{"formula": "Ta3Nb2Pt", "sg": "Cmmm", "xc": "MACE-MPA-0 (machine-learned potential)", "θ_D from the mean sound velocity [K]": 283.0}
{"formula": "PbS5Sn4", "sg": "I4", "case": "(100) face, d_slab = 18.3 Å", "xc": "HISS", "remark": "doubtful: the cells may differ in a second way, such as a distortion that only some of them made, so their differences needn't come from the stated change", "calculated bandgap [eV]": 1.62}
{"formula": "La6AlSb2", "sg": "P-62m", "case": "(10-10) surface, 22.0 Å film", "xc": "HSE", "calculated bandgap [eV]": 0.00}
{"formula": "HfSn3S4Se2Te2", "sg": "Cm", "xc": "r2SCAN+D3(BJ)", "density of electronic states g(E) within roughly 0.4 eV on either side of the Fermi level [states/eV per atom]": 0.192, "ΔH_mix relative to Hf2S2SeTe (Pm) and Sn2S2SeTe (Pm) [meV per atom]": 31.52}
{"formula": "Ca3Ag3As2Sb", "sg": "P31m", "case": "Zn substituting for Ag, 1 in 18", "xc": "GGA-PBEsol", "calculated energy gap between occupied and unoccupied states [eV]": 0.000}
{"formula": "Cu4S3Tl", "sg": "P4/mmm", "case": "S_Tl (q = 0), 32-atom supercell, referenced to the pure elements", "xc": "PET-OMat-S (machine-learned potential)", "E_form [eV]": 1.39}
{"formula": "enargite-type Cu3S4Sb", "case": "Te_S (site 3 of 3), 1 out of 16", "xc": "GGA-PBEsol", "density of electronic states g(E) within roughly 0.4 eV on either side of the Fermi level [states/eV per atom]": 0.367}
{"formula": "BrEu2H3", "sg": "P-3m1", "case": "(11-20) face, d_slab = 4.0 Å", "xc": "PBEsol+SOC", "maximum site-projected spin moment [Bohr magnetons]": 6.611, "highest atom-resolved orbital moment m_L in absolute value [Bohr magnetons]": 0.148}
{"formula": "AuRh3Y2", "sg": "R-3m", "case": "Ni_Au, 1 out of 4", "xc": "DFT-LDA", "remark": "doubtful: it includes the strain energy of another functional's geometry", "energy of substitution [eV]": 0.06}
{"formula": "Nb2S8TaW", "sg": "Imm2", "case": "V_S (q = 0) (site 3 of 4), 24-atom supercell, referenced to the pure elements", "xc": "rVV10", "E_form [eV]": 2.48}
{"formula": "FH4K5", "sg": "Immm", "xc": "DFT-LDA", "calculated E_g (direct) [eV]": 3.373}
{"formula": "silver cadmium iodide (Ag2CdI4)", "sg": "I-42m", "xc": "GGA-PBEsol", "average volume per atom [Å³ per atom]": 36.1}
{"formula": "Ge2Mo3SiTi3", "sg": "P31m", "case": "Ti_Ge (q = 0), 27-atom supercell, referenced to the pure elements", "xc": "OFR2", "remark": "doubtful: it includes the strain energy of another functional's geometry", "E_form [eV]": 1.82}
{"formula": "Al2PSb", "sg": "I-42d", "case": "(110) surface, 10.3 Å film", "xc": "r²SCAN", "specific surface energy [J m-2]": 0.80}
{"formula": "YPt4Ge", "case": "(001) film, about 14 Å thick (on the ordered crystal's own axes)", "xc": "GGA-PBEsol", "lattice parameter along the a axis [Å]": 3.972, "lattice constant b [Å]": 7.500, "mean nearest-neighbour distance [Å]": 2.580, "thickness excluding van der Waals radii [Å]": 11.56}
{"formula": "Ta2Ni3Zn", "sg": "P63/mmc", "case": "(10-10) surface, 8.4 Å film", "xc": "HSEsol", "calculated bandgap [eV]": 0.00}
{"formula": "Mg5Pt3", "sg": "I4/mcm", "case": "(100) surface, 10.2 Å film", "xc": "HSE", "calculated bandgap [eV]": 0.00}
{"formula": "Ba2Mg3O6Sr", "sg": "C2", "xc": "rigid-ion Morse (force field)", "shear modulus (VRH average) [GPa]": 25.17, "Hill-averaged Young's modulus [GPa]": 67.41, "highest zone-center phonon frequency of the computed cell [cm⁻¹]": 676.4, "ΔH_mix relative to BaMgO2 (P3121) and SrMgO2 (P3121) [meV per atom]": -0.714, "Hill-averaged Poisson ratio": 0.339, "polycrystalline longitudinal elastic wave velocity v_l [km s⁻¹]": 4.851}
{"formula": "Pt3S5SnTe3", "sg": "P1", "case": "P_Te (site 3 of 3), 1 out of 6", "xc": "optB88-vdW", "density of electronic states g(E) within roughly 0.4 eV on either side of the Fermi level [states/eV per atom]": 0.271}
{"formula": "As5BGa4", "sg": "I-4", "case": "Ga_B (q = 0), periodic cell with 40 atoms", "xc": "r2SCAN0", "remark": "doubtful: the step to a band edge, which was taken from another method's bands, may not hold here", "calculated widest band gap in the vicinity of the Fermi level [eV]": 2.805, "calculated energy gap between occupied and unoccupied states [eV]": 2.805}
{"formula": "CrMnCoSi", "sg": "F-43m", "xc": "WC", "remark": "doubtful", "density of electronic states g(E) within roughly 0.2 eV on either side of the Fermi level [states/eV per atom]": 0.268, "average band velocity magnitude at E_F [10⁵ m/s]": 1.411, "spin polarisation near the Fermi level [%]": 83.48, "maximum site-projected spin moment [Bohr magnetons]": 2.584}
{"formula": "CdN2Si", "sg": "I-42d", "case": "(110) face, d_slab = 10.1 Å", "xc": "HSE", "ionization potential [eV]": 6.19}
{"formula": "NbP3Ta2", "sg": "R32", "xc": "GGA-PBEsol", "calculated bandgap [eV]": 0.00}
{"formula": "IrSnSe4", "sg": "C2/m", "case": "sheet, 1 layer", "xc": "optB86b-vdW", "remark": "doubtful: it includes the strain energy of another functional's geometry", "ΔH_f [eV/atom]": -0.19}
{"formula": "La2SiZn", "sg": "P21/m", "xc": "r2SCAN+SOC", "remark": "doubtful: it includes the strain energy of another functional's geometry", "ΔH_f [eV/atom]": -0.58}
{"formula": "Ag2CaGeS4", "sg": "I222", "case": "(100) face, d_slab = 10.2 Å", "xc": "rev-vdW-DF2", "electron affinity (EA) [eV]": 4.83}
{"formula": "Rh2NiGe", "sg": "Fm-3m", "xc": "r²SCAN", "density of electronic states g(E) within roughly 0.2 eV on either side of the Fermi level [states/eV per atom]": 1.075, "average band velocity magnitude at E_F [10⁵ m/s]": 2.058, "spin polarisation near the Fermi level [%]": -82.48, "maximum site-projected spin moment [Bohr magnetons]": 0.828}
{"formula": "As3Ga4InSb2", "sg": "R3m", "case": "(11-20) face, d_slab = 8.4 Å", "xc": "GGA-PBEsol", "ionization potential [eV]": 4.78}
{"formula": "CuInPd2", "sg": "I4/mmm", "case": "(100) face, d_slab = 4.1 Å", "xc": "r²SCAN", "mean nearest-neighbour distance [Å]": 2.640, "geometric slab thickness excluding atomic radii [Å]": 2.435, "smallest interatomic separation [Å]": 2.593}
{"formula": "Ca4Ga2N", "sg": "I41/amd", "case": "(101) face, d_slab = 9.3 Å", "xc": "WC", "remark": "doubtful: it includes the strain energy of another functional's geometry", "specific surface energy [J m-2]": 0.87}
{"formula": "Ag2ZnGeS4", "sg": "Pmn21", "case": "(010) surface, 13.9 Å film", "xc": "r²SCAN", "ionization potential [eV]": 5.50}
{"formula": "AgAu2Mg2Sc2Zn", "sg": "P-4m2", "case": "V_Sc (q = 0), periodic cell with 32 atoms", "xc": "r²SCAN", "density of electronic states g(E) within roughly 0.4 eV on either side of the Fermi level [states/eV per atom]": 0.523}